Computed values

DFT (r2SCAN) run on Th3Pd3Sb4 (space group I-43d) finished: calculated least direct gap = 1.17 eV